Calculated properties

Task: estimate the ωB97X-D3(BJ) result for gaseous MoF3Cl2⁻ (triplet, anion of: dichlorotrifluoromolybdenum).
Answer: lowest Hirshfeld spin population on one F atom 0.05, highest Hirshfeld spin population on one F atom 0.11, lowest Hirshfeld spin population on one Cl atom 0.05 and highest Hirshfeld spin population on one Cl atom 0.10

Q: What does ωB97X-D3(BJ) give for the product complex of the gas-phase protolysis Rh(CH2CHCH2)3 + HN(CH3)2 → Rh(CH2CHCH2)2(N(CH3)2) + CH3CHCH2 (singlet)?
A: The entropy at 298 K and 1 bar relative to the separated reactants is -181.0 J/(mol K) and the total Hirshfeld charge on the first reactant's atoms is 0.25 e.

Q: What does r²SCAN+rVV10 give for an inhibitor layer of methanesulfonic acid (bound by MeSO3H → CH3SO3* + ½ H2) on bare TiN(100) (1.78 nm² cell) (remark: this method missed its lab check on layers' densities and losses)?
A: The saturation coverage (until sites run out or further molecules gain over 2.0 eV less than the first) is 5.6 molecules per nm².

Task: estimate the PBE0-D3(BJ)//ωB97X-D3(BJ) result for the gas-phase dissociation HfCl3(OMe) → HfCl3 + OCH3 (remark: not checked against measurements).
Answer: bond dissociation energy at 0 K 5.18 eV

Q: What does r²SCAN+rVV10//rev-vdW-DF2 give for the reaction Mo(Cp)* → Mo(cyclo[CCHCHCHCH])* + H* on Mo(111) (remark: the same calculation in rev-vdW-DF2 missed its lab check)?
A: The activation barrier from the adsorbed reactant is 1.29 eV.

Task: estimate the PBE0-D3(BJ) result for the gas-phase reaction Hf(tBu)4 → HfH(tBu)3 + Me2C=CH2.
Answer: magnitude of the transition state's imaginary frequency 131 cm-1, C-H distance in the transition state (breaking bond) 1.921 Å, Hf-C distance in the transition state (breaking bond) 2.787 Å and Hf-H distance in the transition state (forming bond) 1.853 Å

Q: What does r²SCAN-D4//ωB97X-D3(BJ) give for the gas-phase dissociative electron attachment e⁻ + HfCl(OH) → Hf(OH)⁻ + Cl (remark: not checked against measurements; the spin-orbit correction may lower a closed shell slightly too much)?
A: The thermochemical threshold energy at 0 K is 5.08 eV.

Task: estimate the ωB97M(2)//PBE0-D3(BJ) result for the gas-phase reaction Y(NMe2)3 → Y(NMe2)2 + NMe2 (remark: not checked against measurements).
Answer: bond dissociation enthalpy at 298 K 338.2 kJ/mol

Task: estimate the r²SCAN+rVV10 result for an O atom (bonded to C, and to Cu of the surface) of intact adsorbed MeCHO on bare Cu(111) (coverage 1.14 per nm²).
Answer: bond length O-C 1.22 Å, bond length O-Cu (to the surface) 2.13 Å and height above the adsorbate-free surface's top heavy atom 2.2 Å

Task: estimate the RPBE result for V3B2 (space group P4/mbm) (remark: not checked against measurements).
Answer: electron-phonon coupling constant λ 0.178, transport electron-phonon coupling constant λ_tr (along a) 0.182, transport electron-phonon coupling constant λ_tr (along c) 0.180 and logarithmic average phonon energy ω_log 39.5 meV

Task: estimate the scalar-relativistic CCSD(T) result for the Y + Mo system (two neutral atoms in free space) (energy: CM frame, scattering: classical, potential: repulsive part, state: lowest found) (remark: not checked against measurements; less sure, as one determinant describes the pair poorly).
Answer: momentum-transfer cross section (at 100 eV) 4.66 Å², momentum-transfer cross section (at 300 eV) 3.05 Å² and momentum-transfer cross section (at 1000 eV) 1.70 Å²

Task: estimate the DFT-r2SCAN result for incorporated water (one molecule, as H2O or two hydroxyls) in InGaZnO4 glass cooled at 270 K ps⁻¹ (at a site beside a void where it rests at charge 0 as two hydroxyls, with O bonded to Ga at 1.97 Å, In at 2.31 Å, In at 2.33 Å, and O bonded to Ga at 1.94 Å, In at 2.22 Å, Fermi level at the conduction band minimum, against water vapour) (remark: a learned potential made the glass; not checked against measurements, and a related check on crystals missed; without dispersion; one site in one model).
Answer: formation energy (charge 0) -1.31 eV

Q: What does PBE0-D3(BJ) give for the gas-phase reaction Te(nPr)Cl → TeCl + nPr (remark: spin-orbit coupling is treated only roughly)?
A: The bond dissociation enthalpy at 298 K is 213.5 kJ/mol and the reaction entropy at 298 K and 1 bar is 167 J/(mol K).

Task: estimate the RPBE on rescaled r²SCAN geometries (VASP) result for Al vacancy at the (111) intrinsic stacking fault in Al (aluminium) (space group Fm-3m) (referenced to the corresponding site in the bulk crystal) (remark: not checked against measurements).
Answer: site energy (1.2 Å from the fault's middle, in hexagonal stacking) -0.015 eV and site energy (3.5 Å from the fault's middle, in cubic stacking) -0.020 eV

Q: What does DFT-r2SCAN give for a Ga atom (bonded to 5 O; 3.61 Å from the defect) at an O vacancy (charge +2; the missing O was bonded to 2 In and 1 Zn; nearest metals In at 2.1 Å, In at 2.4 Å, Zn at 2.7 Å, Ga at 3.1 Å and Zn at 3.4 Å) in a-In–Ga–Zn–O with cation ratio In:Ga:Zn = 2:1:2 (remark: not checked against measurements; a learned potential made the glass; without the cell's charged background, about 0.2 eV higher per unit of positive charge; with the core hole its sign may differ)?
A: The initial-state Ga 1s binding-energy shift (relative to its element's mean in the defect-free film) is 0.23 eV and the initial-state Ga 1s binding-energy shift (relative to the same atom without the defect) is 0.13 eV.

Task: estimate the DFT-r2SCAN result for a Re(Si) center in quartz (silicon dioxide) (space group P3_221) (spin state with total moment 2 μB for defect charge +1 and 1 μB for defect charge 0).
Answer: mass-weighted displacement ΔQ between the charge states (+1/0) 4.01 amu^½ Å and largest displacement of an atom between the charge states (+1/0) 0.43 Å